Computed values

According to HSE, vanadium (V, which isn't a vacancy) on Ga's site in ZnInGaO4 [R3m] (with the pure elements as reservoirs) (remark: a hybrid suits this metal reservoir poorly; not checked against measurements) has a formation energy (EF = Eg/2) of -2.37 eV, a defect charge state q (EF at midgap) of 1 e, an energy of formation for net charge +2 with the electron chemical potential at the VBM of -5.09 eV, an energy of formation for net charge +1 with the electron chemical potential at the VBM of -3.89 eV and an energy of formation for net charge 0 with the electron chemical potential at the VBM of -1.55 eV. At the r²SCAN level, an In atom (bonded to 6 O; 3.74 Å from the defect) at an O vacancy (charge +2; the missing O was bonded to 1 In, 1 Ga and 2 Zn; nearest metals Zn at 2.4 Å, Zn at 2.4 Å, Ga at 2.6 Å, Zn at 3.3 Å and Ga at 3.4 Å) in In-Ga-Zn oxide (amorphous, 1:1:2 metal atomic ratio) (remark: such values missed their lab check, which had only other elements; a learned potential made the glass; includes a lasting rearrangement of the glass) shows a ¹¹⁵In quadrupolar coupling constant C_Q of 242 MHz and a quadrupole asymmetry parameter η of 0.74. According to r2SCAN ΔSCF on r2SCAN+rVV10 geometries, a surface Mo atom (bonded to 10 Mo, and to O of the adsorbate; level with the adsorbate-free surface's top heavy atom; one of 2 alike) beside intact adsorbed acetone on Mo(110) (clean surface) (surface concentration Γ = 0.89 nm⁻²) has a Mo 3d5/2 core-level binding energy relative to EF (calibrated against one experimental peak) of 227.83 eV, a ΔBE(Mo 3d5/2) vs. the substrate peak of -0.06 eV, a Mo 3d5/2 BE shift from the substrate line (initial-state part only) of 0.06 eV and a final-state contribution to the Mo 3d5/2 core-level shift relative to the substrate peak of -0.12 eV. According to BEEF-vdW on rescaled rev-vdW-DF2 geometries, antimony replacing one host atom in the outermost plane of the copper (111) surface (remark: the same calculation in rev-vdW-DF2 missed its lab check on pure metals) has a Sb-on-Cu defect formation energy E_f (chemical potentials: gas-phase SbH3 − 3/2 H2 for Sb, elemental solid for Cu) of -2.18 eV and an energy of the impurity at this site relative to the same kind of site 4.1 Å deep (negative means more stable here) of -1.45 eV. At the transition-state theory on ωB97M-V//r2SCAN+rVV10 level, the reaction [C6H13S]* + MoO2Cl2 → Cl* + [C6H13S]MoO2Cl at a full inhibitor layer of hexanethiol (bound by HexSH + OH* → C6H13S* + H2O; 4.5 per nm²) on amorphous Al2O3 with 7.2 OH/nm² (surface cell area 1.11 nm², p = 10 Pa) (remark: not checked against measurements; from a constrained structure, not a true saddle; one patch of a glass that a learned potential made; the separated products may be too high; the slab has a lower form; with estimated vibrations) shows a log10(r_net / s⁻¹) per site at 250 °C, competing reactions neglected of -0.4, a log10(r_net / s⁻¹) per site at 400 °C, competing reactions neglected of -0.4 and a log10(r_net / s⁻¹) per site at 550 °C, competing reactions neglected of -0.3. According to r²SCAN, an O_As center in zinc-blende aluminum arsenide [F-43m, cubic] (charge -1, atom: O with 3 Al at 1.84 to 1.98 Å, part of the defect) has an O Bader charge q (ground state) of -1.75 e. According to LDA on r2SCAN+rVV10 geometries, a shorted capacitor of wurtzite Zn0.67Mg0.33O (0001) between N-ended TaN(111) electrodes (8 cation planes thick, ordered alloy with zigzag chains of the rarer cation, rock-salt TaN strained to fit the film, abrupt single-domain model) (remark: the same calculation in HSE06 missed its lab check; an electrode reconstructed; sensitive to the k-mesh; carriers spilled into the film in r2SCAN+rVV10, so barriers and fields reflect a pinned band edge, not the interface) has an electron injection barrier at the electrode from which the polarization points away of -0.63 eV, a Φn (P pointing toward the interface) of -0.17 eV, a p-type Schottky barrier with polarisation pointing away from the interface of 2.30 eV and a Φp (P pointing toward the interface) of 1.83 eV. At the r²SCAN level, non-polar orthorhombic (Pbcn) HfO2 with Zr on 25% of the cation sites, with the dopants filling adjacent cation planes in turn, normal to the polar phase's b axis (stress-free, Hf24Zr8O64 cell) shows a shortest axis of the pseudocubic unit cell of 4.924 Å, an intermediate edge length of the pseudocubic cell of 5.226 Å and a longest pseudocubic lattice parameter of 5.738 Å. According to PBE0-D3(BJ)//ωB97X-D3(BJ), the ionizing collision of an electron with a free SnH3Cl molecule producing SnH2Cl + H⁺ + 2e (remark: not checked against measurements) has a thermochemical threshold at 0 K of 16.66 eV. At the scalar-relativistic ωB97M-V level, an isolated pair of neutral N and Cd atoms (lowest electronic state found, relative to the separate atoms) (remark: not checked against measurements) shows a pair interaction energy at an interatomic distance of 0.45 Å of 944.1 eV, a pair interaction energy at an interatomic distance of 0.5 Å of 700.3 eV, a pair interaction energy at an interatomic distance of 0.6 Å of 386.9 eV, a pair interaction energy at an interatomic distance of 0.7 Å of 220.5 eV, a pair interaction energy at an interatomic distance of 0.8 Å of 131.3 eV and a pair interaction energy at an interatomic distance of 0.9 Å of 81.05 eV. At the LAK on r2SCAN geometries level, an O vacancy (charge +1; the missing O was bonded to 1 Ga and 3 Zn; nearest metals Ga at 2.0 Å, Zn at 2.1 Å, Zn at 2.3 Å, Zn at 2.4 Å and Zn at 3.5 Å) in amorphous Ga-Zn-O with Ga:Zn = 1:2 (remark: not checked against measurements; a learned potential made the glass; this form is never the stable one in HSE06) shows a second-moment width √M2 of the full In, Ga and H ESR hyperfine envelope of 61.2 mT, a residual In, Ga and H hyperfine-induced ESR width without the dominant nucleus (SD of the full spectrum about its centre) of 0.8 mT and a spin participation ratio (as a fraction of a cell of about 160 atoms) of 0.066. According to CCSD(T)//PBE0-D3(BJ), the gas-phase reaction TeH(OMe) → Te + MeOH (remark: not checked against measurements; the products need a change of spin) has a one-step activation enthalpy at 298 K of 154.7 kJ mol⁻¹.